Computed values

1. VPd5Au4 in P4/mmm: r2SCAN meta-GGA enthalpy of formation -0.2 eV per atom
2. Na2CrF5 in C2/c: r2SCAN+U enthalpy of formation -3.1 eV per atom